First-principles data

At the PBEsol level, sodium ozonide(010) surface (No. 44) (13.5-Å-thick slab) shows a vacuum work function of 5.38 eV.
At the AM05 level, LaPdAg₂In₄(101̄0) surface (No. 166) (5.4-Å-thick slab) shows a vacuum work function of 3.52 eV.
According to HSE06, a (0001) film of Ba (about 14 Å thick) (remark: doubtful: this k-mesh is coarse for a metal) has a vacuum work function of 2.38 eV.
At the r²SCAN level, BaMg₃(110) surface (No. 225) (16.5-Å-thick slab) shows a vacuum work function of 2.58 eV.
According to PBEsol, CuGaSn(101̄1) surface (No. 166) (11.0-Å-thick slab) has a vacuum work function of 4.36 eV.
According to vdW-DF3-opt2, Mg₃WN₃(001) surface (No. 63) (6.6-Å-thick slab) has a vacuum work function of 3.60 eV.
At the HSE06 level, a (110)-oriented film of TiMo₂ (thickness ~11 Å, Ta replacing the outermost Ti atoms) shows a vacuum work function of 4.69 eV.
At the r2SCAN+SOC level, the (110) surface of ZrAuGa (F-43m) (17.6 Å film) shows a vacuum work function of 3.98 eV.
According to LDA, NbRu₃(100) surface (No. 139) (3.8-Å-thick slab) has a vacuum work function of 4.50 eV.
According to r²SCAN, the (10-10) surface of CaPt2 (P63/mmc) (9.3 Å film) has a vacuum work function of 3.26 eV.
According to HISS, the (010) surface of ScRh6Ga5 (Cmmm) (6.4 Å film) has a vacuum work function of 4.69 eV.
According to EV93, orthorhombic perovskite lanthanum vanadium trioxide(100) surface (5.5-Å-thick slab) (remark: not the ground state) has a vacuum work function of 2.41 eV.
At the HSE12+SOC level, PtSi₂(100) surface (No. 58) (11.3-Å-thick slab) shows a vacuum work function of 4.97 eV.
At the r²SCAN level, a freestanding sheet of V₂S (No. 129) (layer count 1) shows a vacuum work function of 4.34 eV.
According to r²SCAN, Pb₃SnSe₄(010) surface (No. 12) (6.4-Å-thick slab) has a vacuum work function of 3.86 eV.
At the vdW-DF-cx level, CaNiSiGe₂(100) surface (No. 107) (4.2-Å-thick slab) shows a vacuum work function of 4.24 eV.
According to HSEsol+SOC, PdTl₂(101) surface (No. 140) (8.7-Å-thick slab) has a vacuum work function of 4.07 eV.
According to PBEsol, NiCu₃Al(112̄0) surface (No. 160) (6.5-Å-thick slab) has a vacuum work function of 4.49 eV.
According to r²SCAN, Ir₃Zn(100) surface (No. 44) (6.8-Å-thick slab) has a vacuum work function of 4.75 eV.
According to r2SCAN+rVV10, Heusler MgNi₂Sb(110) surface (8.6-Å-thick slab) has a vacuum work function of 4.09 eV.
According to r²SCAN, a (11-20) film of CoCu2Al (about 8 Å thick, with In for the outermost Al) (remark: doubtful) has a vacuum work function of 4.40 eV.
According to LDA, a (001)-oriented film of ZrWSi (≈8-Å-thick layer with the outermost Zr substituted by Ta, indices in the ordered crystal's lattice basis) has a vacuum work function of 4.93 eV.
At the HSE06 level, PdIn(001) surface (No. 198) (5.2-Å-thick slab) shows a vacuum work function of 4.41 eV.
According to TM, the (11-20) surface of IrB3 (P63/mmc) (7.3 Å film) has a vacuum work function of 5.30 eV.